According to PBEsol + SOC, TaW3 in Fm-3m has a plasma energy of 6.8 eV, a root mean square Fermi speed of 0.84 ×10⁶ m/s, a coupling weighted logarithmic mean phonon energy of 18 meV, a coupling weighted root mean square phonon energy of 20 meV, a lambda times mean square phonon energy of 81 meV² and a phonon energy below which half of lambda lies of 20 meV. According to r2SCAN meta-GGA, HgZnS2 in Pmn21 (at 300 K) has a frequency below which heat is carried (50%) of 38 cm-1 and a frequency below which heat is carried (90%) of 119 cm-1. According to r2SCAN meta-GGA, Hf2ZrPd4Sb4 in I-42m (at 300 K) has a frequency below which heat is carried (50%) of 41 cm-1 and a frequency below which heat is carried (90%) of 94 cm-1. At the r2SCAN meta-GGA level, Ba2In2O5 in Pmm2 (calculated at 300 K) shows a frequency below which heat is carried (50%) of 48 cm-1 and a frequency below which heat is carried (90%) of 244 cm-1. At the r2SCAN meta-GGA level, L12 ScAl3 in Pm-3m shows a plasma energy of 5.9 eV, a root mean square Fermi speed of 0.89 ×10⁶ m/s, a states of both spins at Fermi level of 0.29 per eV per atom, an electron phonon coupling lambda of 0.20, a transport electron phonon coupling of 0.21 and a phonon energy below which half of the transport coupling lies of 32 meV. At the r2SCAN meta-GGA level, LaBSe3 in Pna21 shows a nearest neighbours (B–Se) of 1.94 Å and a nearest neighbours (La–Se) of 3.05 Å. According to r2SCAN meta-GGA, ScIn(PO4)2 in I-4m2 has a refractive indices for light polarised (across c) of 1.809 and a refractive indices for light polarised (along c) of 1.910. At the r2SCAN meta-GGA level, TeSe3O9 in Cc shows an elastic constant (C46) of 8.4 GPa.